Calculated properties

p(2×2)-O/Ir(111) (0.25 ML, fcc hollow), Si atom (bonded to 3 H and Cl) of intact adsorbed SiH3Cl, 0.98 nm⁻² coverage by RPBE ΔSCF on r2SCAN+rVV10 geometries (remark: not checked against measurements; at best metastable, as a reacted form is lower) → ΔBE(Si 2p3/2) vs. Si bonded to 3 H and Cl in SiH3Cl(g) (adsorbate-free surface work function added) -1.37 eV